First-principles data

## Ga2TeSe in P-6m2, Cl substituting for Te, 1 in 8
r²SCAN+D3(BJ) results
lattice constant a: 3.914 Å
lattice constant c: 16.43 Å
mean distance from the doped site to its 3 nearest neighbours: 2.569 Å
change in volume per atom: -0.717 %

## Zn7S6Se in Cm, neutral S interstitial, 28-atom cell
hybrid DFT (HSE06) results
calculated widest gap near the Fermi level: 2.863 eV
calculated gap between filled and empty levels: 2.863 eV

## (110)-oriented tetragonal Al2Co5Ti3 surface in P4/mmm, 4.1 Å thin film
PET-OMat-S (machine-learned potential) results
surface energy: 1.9 J/m2

## rhombohedral AgScSe2 in R3m, arsenic atom occupying a selenium lattice site (As_Se) (6-fold site), 1-in-14 replacement
DFT-PBEsol results
substitution energy: 1.5 eV

## tetragonal Mn2NbTa3 in P4/mmm
SevenNet-l3i5 (machine-learned potential) results
shear modulus (Hill average): 21.57 GPa
Young's modulus (Hill average): 62.55 GPa
elastic constant C11: 263.3 GPa
elastic constant C12: 170.6 GPa
elastic constant C13: 189.4 GPa
elastic constant C33: 256.1 GPa

## B2 InRh, lead atom occupying a rhodium lattice site (Pb_Rh), 1-in-16 replacement
DFT (r2SCAN) results
density of states within about 0.4 eV of the Fermi level: 0.494 states/eV per atom

## KNiIrCl6 in P312, neutral Cl interstitial, 27-atom cell
PBEsol+DMFT results
largest lasting moment of a d shell in the paramagnet: 1.878 μB
largest instantaneous moment of a d shell: 1.912 μB

## orthorhombic BeHg3Te4 in Amm2
r²SCAN+D3(BJ) results
energy of formation: -0.2 eV/atom

## tetragonal AuIn4Ti5 in P4/mmm
DFT (r2SCAN) results
lattice constant a: 2.968 Å
lattice constant c: 20.96 Å
density: 8.054 g/cm³
mean distance to the nearest neighbour: 2.930 Å
shortest distance between two atoms: 2.843 Å

## (100)-oriented tetragonal Ge2Ni2Tb surface in I4/mmm, 8.0 Å thin film
DFT-PBEsol results
mean distance to the nearest neighbour: 2.425 Å
distance between the film's outermost nuclei: 6.556 Å
shortest distance between two atoms: 2.295 Å

## cubic ReSeTe in F-43m
PET-MAD-S 1.6 (machine-learned potential) results
volume: 22 Å³/atom

## (10-10)-oriented hexagonal Co5Fe surface in P-62m, 14.8 Å thin film
DFT-PBEsol results
net moment: 1.8 μB/atom